{"compound": "F/a-HfO2 at 6.7 F atoms nm⁻²", "system": "surface Hf atom (bonded to 3 O and 3 F, and to F of the adsorbate; 2.7 Å below the adsorbate-free surface's top heavy atom) beside intact adsorbed HF, coverage = 0.84/nm2", "method": "HSE06 ΔSCF on r2SCAN+rVV10 geometries", "remark": "its lab check passed, but had no case like this; one small patch, and a learned potential made the glass; the surface is metastable, as it has a lower form; its calibration, in a metal, may not carry over; at best metastable, as a reacted form is lower; a bond of the surface opens; less sure for a transition metal in a compound", "core-level Hf 4f7/2 binding energy (from the vacuum level of the adsorbate-free surface, calibrated to one measured line) [eV]": 22.74}